{"formula": "LiPd2Pt", "sg": "P4/mmm, tetragonal", "xc": "HSE06", "elastic stiffness c13 [GPa]": 141.5, "elastic stiffness c33 [GPa]": 197.1, "elastic stiffness c44 [GPa]": 84.97, "ν (Hill average)": 0.348, "polycrystalline longitudinal elastic wave velocity vl [km s⁻¹]": 4.173, "polycrystalline shear wave velocity [km s⁻¹]": 2.015}